Calculated properties

formula	symmetry	system	method	remark	result
NbNi2Te2Se	P21/m	sheet, 2 layers	GGA-PBEsol	-	density of states within about 0.2 eV of the Fermi level 0.545 states/eV per atom
Ag2PO4	I4/mmm	neutral O vacancy, 28-atom cell, from the pure elements	HSE	doubtful: it includes the strain energy of another functional's geometry	formation energy 0.86 eV
trigonal TaSn₄Se₁₀	P-3m1	Te dopant on a Se site (site 2 of 5), 1 of 30 replaced	r2SCAN-L	doubtful: it includes the strain energy of another functional's geometry	substitution energy 0.58 eV
ZrRuIrAl	F-43m	-	GGA-PBEsol	-	volume 15.3 Å³ per atom
rutile-type iridium oxide	-	As dopant on an O site, 1 of 16 replaced	mBEEF	doubtful: it includes the strain energy of another functional's geometry	substitution energy 3.92 eV
tetragonal Pd₅InSe	P4/mmm	Br dopant on a Se site, 1 of 4 replaced	GGA-PBEsol	-	substitution energy 1.64 eV
monoclinic Zr₅Ta₃Co₂Ni₂	Cm	-	MACE-MPA-0 (machine-learned potential)	-	formation energy -0.24 eV per atom
YMo6Se8	R-3	neutral Mo-on-Se antisite (next to 4 Mo), 30-atom cell	GGA-PBEsol	-	density of states within about 0.4 eV of the Fermi level 0.193 states/eV per atom